{"compound": "Li2CuO2", "space_group": "C2/m", "system": "Mg substituting for Li, 1 in 12", "method": "DFT (r2SCAN)", "calculated largest gap near E_F [eV]": 1.014, "calculated energy of the lowest unoccupied state relative to the highest occupied state [eV]": 0.000}
{"compound": "Lu3ScC3", "space_group": "Cc", "method": "PET-OMat-S (machine-learned potential)", "enthalpy of formation [eV/atom]": -0.4}
{"compound": "LaCoNiP2", "space_group": "I-4m2", "system": "(100) surface, 7.6 Å film", "method": "HSE12", "remark": "doubtful", "workfunction [eV]": 4.0}
{"compound": "TiRh2Sn", "space_group": "I4/mmm, #139", "method": "hybrid DFT (HSE06)", "calculated E_g [eV]": 0.0}
{"compound": "Ti4Ru2NiPtBi4", "space_group": "I-4, #82", "method": "hybrid DFT (HSE06)", "mixing energy relative to Ti2RuNiBi2 and Ti2RuPtBi2 in the I-42d structure [meV atom⁻¹]": -0.173}
{"compound": "Hf2Ni3Cu4", "space_group": "C2/m, #12", "system": "Zr_Hf center, 1 out of 8", "method": "hybrid DFT (HSE06)", "density of states within about 0.4 eV of the Fermi energy [states/eV per atom]": 0.337}
{"compound": "HfTa2TiO8", "space_group": "Cm", "method": "PBEsol+DMFT", "largest paramagnetic-state d-shell local moment at long times [μB]": 0.347, "largest unscreened (instantaneous) d-shell local moment [μB]": 1.255}
{"compound": "SmMnSi (100) surface", "space_group": "P4/nmm, #129", "system": "t_film = 3.9 Å", "method": "PBEsol+DMFT", "largest paramagnetic-state d-shell local moment at long times [μB]": 2.953, "largest unscreened (instantaneous) d-shell local moment [μB]": 3.246}
{"compound": "calcium titanium oxide (CaTiO3)", "space_group": "Imma, #74", "system": "P_O center (4-fold site), 1 out of 24", "method": "hybrid DFT (HSE06)", "cell length a [Å]": 5.524, "b-axis length [Å]": 7.666, "cell length c [Å]": 5.503, "mean dopant–neighbour distance over the 2 closest atoms [Å]": 2.300, "atomic volume change ΔΩ/Ω_0 [%]": 4.756}
{"compound": "ordered TaSe1.75S0.25", "space_group": "Cm, #8", "method": "HSE06+D3(BJ)", "mean atomic volume [A^3/atom]": 20}
{"compound": "Rb2AgFeF6", "space_group": "Fm-3m, #225", "method": "vdW-DF-cx+U", "remark": "not the ground state", "max. atomic spin moment m_s [μB]": 4.380}
{"compound": "TaIr", "system": "(101) thin film, roughly 11 Å in thickness, a {210} face of the cubic parent, outermost iridium substituted with rhodium", "method": "mBEEF", "workfunction [eV]": 4.4}